DFT results

Within r²SCAN, the (0001) face of rhombohedral Ca2Ni7 (space group R-3m) (top layer a half-occupied layer of Ni, then Ca) is found to have a sphere-integrated magnetisation of the outermost nickel atoms of 0.59 μB.

The (10-14) face of rhombohedral GdTe2Tl (space group R-3m) (top layer Te, then TlGd) was studied in r2SCAN+rVV10, where its sphere-integrated magnetisation of the outermost gadolinium atoms equals 7.03 μB.

Within r2SCAN+U, the (1 1 0) face of double perovskite NiO6Sr2Te (space group C2/m) (top layer a half-occupied layer of Ni, then O) is found to have a sphere-integrated magnetisation of the outermost nickel atoms of 1.53 μB.

Within r²SCAN, the (1 0 0) face of Heusler Co2GeZn (top layer a half-occupied layer of ZnGe, then 2 Co) is found to have a sphere-integrated magnetisation of the outermost cobalt atoms of 1.19 μB.

Within r2SCAN+rVV10, the (10-11) surface of RbCeTe2 (space group R-3m) (ending in half a plane of Rb over Te) is found to have a sphere-integrated magnetisation of the outermost cerium atoms of 1.04 μB.

The (0 0 1) face of triclinic C8H18Cu3N12O6S2 (space group P-1) (top layer H, then H, H, C and N) was studied in r2SCAN+rVV10, where its sphere-integrated magnetisation of the outermost copper atoms equals 0.60 μB.

The (20-1) surface of FeRh2Se4 (space group C2/m) (ending in Se over Rh, Se and Fe) was studied in r²SCAN, where its sphere-integrated magnetisation of the outermost iron atoms equals 3.24 μB.

Within r²SCAN, the (0 0 1) face of orthorhombic AsFeTa (space group Pnma) (top layer Fe, then As) is found to have a sphere-integrated magnetisation of the outermost iron atoms of 2.85 μB.